Computed values

Si(100) 2×1 with both atoms of every dimer bearing one H, etch step (*Ge)(*Si)(*SiH)SiF + HF(g) + H2O(g) → (*Ge)(*SiH)SiF2 + *SiH + H2O(g) (HF breaking the Si-Si back bond, with H2O as the proton's relay; Ge in place of one of the site's Si neighbours), 1.18 nm² surface cell; RPBE//r²SCAN+rVV10 (remark: r2SCAN+rVV10 missed its lab check on barriers; a higher saddle may lie on the way; the saddle covers only a later part of the step; the saddle covers only part of the step); reverse reaction barrier with the products still adsorbed 1.53 eV
Si$_{0.5}$Ge$_{0.5}$(100)-(2×1) with its dimer atoms each bearing one F, etch step (*Ge)SiF3 + HF(g) → *GeH + SiF4(g) (HF breaking the last Si-Ge back bond; once the site has reacted with 2 F2), initial Si site coordination: 3 F at 1.56/1.59/1.59 Å + 1 Ge at 2.36 Å, A$_{cell}$ = 1.22 nm²; rev-vdW-DF2//r²SCAN+rVV10 (remark: r2SCAN+rVV10 missed its lab check on barriers; a higher saddle may lie on the way; one random arrangement of the alloy; other bonds change too; the saddle covers only a later part of the step; the saddle covers only part of the step); reverse reaction barrier with the products still adsorbed 1.74 eV
near-interface oxygen vacancy in a-HfO$_2$/a-In$_2$O$_3$, 6.5 Å into the amorphous In2O3 from interface 1, total charge 0, reaction: the O vacancy + H2 → 2 H on its cations; HISS (remark: one path at one site in one model; an end point may not be fully relaxed; more than one step, with one saddle converged; the path dips below its end; not checked against measurements); reverse activation energy 0.95 eV
β-phase Si$_3$N$_4$ (0001) surface functionalized with NH$_2$ at 6.0 groups/nm² and NH at 6.0 groups/nm², etch step (*N)2(*NH)SiCl + H2O(g) → (*N)2SiCl(OH)···*NH2 (H2O adding across the Si-N back bond (to *NH)), 1.50 nm² surface cell; HSE06-D3(BJ)//r²SCAN+rVV10 with a ωB97M-V cluster correction (remark: r2SCAN+rVV10 missed its lab check on barriers; other bonds change too; the product isn't quite the equation's); reverse activation energy 2.55 eV
a regular In-O bond near the interface of amorphous SiO2 on amorphous InGaZnO4 (model 2), 0.4 Å into the amorphous SiO2 from interface 1, total charge 0, reaction: In-O + HF → In-F + H-O; r²SCAN+rVV10 (remark: one path at one site in one model; the bonds that change differ from those named; the end is hardly a minimum; not checked against measurements); reverse activation energy 0.00 eV; ΔE$_{rxn}$ 1.20 eV
low-cristobalite SiO$_2$(101) with 4.9 single silanol groups per square nanometre, reaction O-Hf(NEtMe)3* + AcOH → O-Hf(NEtMe)2(OAc)* + HNEtMe (co-reactant's ligand exchange; following O-H* + Hf(NEtMe)4 → O-Hf(NEtMe)3* + HNEtMe; the grafted Hf is bonded to one O and one OH of the surface), 1.63 nm² surface cell; ωB97M-V//r²SCAN+rVV10 (remark: r2SCAN+rVV10 missed its lab check on barriers; a higher saddle may lie on the way; other bonds change too; the saddle may be that of another motion); reverse activation barrier measured from the adsorbed final state 1.60 eV
SiO2 on Si(001), Si dangling bond (backed by three Si, a model of the Pb1 centre) near the interface, 0.6 Å into the Si from interface 2, total charge 0, reaction: Si-H + NH3 → Si-NH2 + H2; HISS (remark: one path at one site in one model; an end point may not be fully relaxed; more than one step, with one saddle converged; not checked against measurements); reverse activation energy 1.73 eV
GaN(0001), with three Cl for every four top Ga atoms, etch step *GaCl + *N + HF(g) + HF(g) → *GaCl-F + *N-H + HF(g) (HF splitting its H-F bond over GaCl and N, with a second HF as the proton's relay), four-coordinate nitrogen site, initial bond distances to gallium 1.93, 1.94, 1.95 and 1.98 Å, 1.05 nm² cell; ωB97M-V//r²SCAN+rVV10 (remark: not checked against measurements; a higher saddle may lie on the way; other bonds change too; the polar slab has an unscreened field; the product isn't quite the equation's; the saddle covers only a later part of the step; the saddle covers only part of the step); reverse barrier from an intermediate 0.84 eV
a regular In-O bond near the interface of amorphous Al2O3 on bixbyite In2O3(001), 0.3 Å into the amorphous Al2O3 from interface 1, total charge 0, reaction: In-O + H2 → In-H + H-O; r2SCAN (remark: one path at one site in one model; the bonds that change differ from those named; the products have a lower arrangement; not checked against measurements); reverse activation energy 0.65 eV; ΔE$_{rxn}$ -0.42 eV
amorphous HfO2 with 6.7 OH per nm², reaction O-H* + MoO2Cl2 → O-MoO2Cl* + HCl (first ligand exchange), 1.19 nm² cell; RPBE//r²SCAN+rVV10 (remark: r2SCAN+rVV10 missed its lab check on barriers; one patch of a glass that a learned potential made; other bonds change too; the saddle may be that of another motion); reverse activation barrier measured from the adsorbed final state 0.15 eV; overall kinetic barrier for reaction and desorption (largest cumulative climb between any state and a later one) 0.20 eV
SiO$_2$ on Si$_{0.75}$Ge$_{0.25}$(110) strained to the silicon lattice, Si dangling bond (backed by three Si, a centre of the Pb family) near the interface, 0.9 Å into the Si0.75Ge0.25 from interface 1, total charge 0, reaction: Si• + H2O → Si-OH + H; r²SCAN+rVV10 (remark: one path at one site in one model; the bonds that change differ from those named; the released atom ends up bonded, not free; not checked against measurements); reverse activation energy 0.75 eV
SrTiO$_3$(001) (tetragonal phase, SrO termination, no adsorbates), etch step *Sr + *OH + HCl(g) → *Sr-Cl + H2O(g) (HCl turning OH into H2O, with its Cl going to Sr; once the site has reacted with 1 HCl), 1.21 nm² surface cell; r²SCAN+rVV10 (remark: not checked against measurements; a barrierless path may exist; a higher saddle may lie on the way; the saddle covers only a later part of the step; the saddle covers only part of the step); reverse reaction barrier with the products still adsorbed 1.57 eV
V_O near the interface of HfO$_2$/SiO$_2$ on Si$_{0.75}$Ge$_{0.25}$(001) pseudomorphically strained to Si, 0.7 Å into the amorphous SiO2 from interface 1, the upper (001) face of Si0.75Ge0.25 against SiO2, total charge 0, reaction: Si-Si + H2 → Si-H + H-Si; r2SCAN (remark: one path at one site in one model; not checked against measurements); reverse activation energy 2.35 eV
amorphous Si$_2$N$_2$O with 1.7 × 10¹⁴ NH$_2$/cm², 3.4 × 10¹⁴ OH/cm² and 3.4 × 10¹⁴ NH/cm², etch step (*NH)(*O)SiF2 + HCl(g) → (*O)SiClF2···*NH2 (HCl adding across the Si-N back bond; once the site has reacted with 1 HF), on the Si atom with Si–F (1.58, 1.60 Å), Si–O (1.62 Å) and Si–N (1.68 Å) bonds in the starting structure, 1.18 nm² per cell; HSE06-D3(BJ)//r²SCAN+rVV10 (remark: r2SCAN+rVV10 missed its lab check on barriers; a higher saddle may lie on the way; a lower path may exist; its edge-sharing tetrahedra may be unusually reactive; one patch of a glass that a learned potential made; one site of one small amorphous model; other bonds change too; the saddle covers only a later part of the step; the saddle covers only part of the step; the surface is metastable, as it has a lower form); reverse activation energy 0.20 eV
an O vacancy near the interface of amorphous Al2O3 on amorphous InGa3Zn2O8, 6.7 Å into the amorphous InGa3Zn2O8 from interface 2, total charge +2, reaction: H in the O vacancy + H on a nearby anion → the vacancy + H2; r2SCAN (remark: one path at one site in one model; not checked against measurements); reverse activation energy 0.13 eV
near-interface trivalent silicon (two Si back bonds, one O back bond), HfO$_2$/SiO$_2$ bilayer on Si(001), 0.5 Å into the Si from interface 4, the lower (001) face of Si against SiO2, total charge +1, reaction: Si-F → bare Si + F in a nearby bond; HSE06 (remark: one path at one site in one model; not checked against measurements); reverse activation energy 1.16 eV